Calculated properties

Compound & Symmetry & Case & Functional & Electronic DOS in a window of about ±0.2 eV centered on the Fermi energy [states/eV per atom] \\
\hline
hexagonal PtTe(10-10) & P63/mmc & d_slab = 3.7 Å & DFT-r2SCAN & 0.331 \\